Simulation summary

1. α-cristobalite SiO2(101) with 4.9 single silanols per nm², band of the O-H stretch of weakly hydrogen-bonded OH bonded to Si (the lower in wavenumber of 2 such; one mode per cell) at the reacting site before the step O-H* + Hf(MeCp)2Me(OMe) → O-Hf(MeCp)2(OMe)* + CH4, 1.6 nm² cell: r2SCAN+rVV10 (remark: such values missed their lab check in r2SCAN+rVV10) wave number (harmonic) 3697 1/cm, harmonic vibrational frequency upon H-to-D isotopic substitution 2693 1/cm